Computed values

Al₂BiSbO₈ (Cmmm, #65) | DFT (LDA) | reciprocal of the direction-averaged inverse hole effective mass: 1.270 mₑ | Voigt–Reuss–Hill shear modulus: 112.8 GPa | E_Hill: 287.7 GPa | Poisson's ratio (Hill): 0.275 | longitudinal wave speed cL in a polycrystal: 7.317 km s⁻¹